Simulation summary

tetragonal Lu2NiGa intermetallic [#123] | PBEsol+DMFT | calculated band gap: 0.00 eV
monoclinic Zn6Sb3AsO12 [#7] | r2SCAN meta-GGA | formation energy: -1.52 eV per atom
tetragonal HfZrMoZn intermetallic [#99] | r2SCAN+SOC | density of states within about 0.2 eV of the Fermi level: 0.862 states/eV per atom | mean Fermi velocity: 3.723 10⁵ m/s
tetragonal hafnium silicide (Hf2Si) [#140], Ag-for-Hf substitution (AgHf), 1 out of 16 | GGA-PBEsol | density of states within about 0.4 eV of the Fermi level: 0.577 states/eV per atom